Computed values

We ran MACE-MPA-0+D3(BJ) (machine-learned potential) on Bi2 Ga1 Ge2 In1 Se2 in P3m1 (2/2 superlattice) and found that its formation energy is -0.13 eV atom⁻¹. When NbMoIr2Co4 in Pm (1 + 1 superlattice) is calculated with BEEF-vdW, the formation energy is -0.20 eV atom⁻¹. We ran r²SCAN on Al2 S2 Te1 in I41md and found that its formation energy is -1.04 eV atom⁻¹. We ran HSE on C1 Hf1 Mg1 Nb1 in P2/c (2/2 superlattice) and found that its formation energy is -0.46 eV atom⁻¹.